Simulation summary

Compound	Space group	Theory	Computed direct band gap [eV]
Ca₂CdAsBi	Cmc2₁	HISS	1.099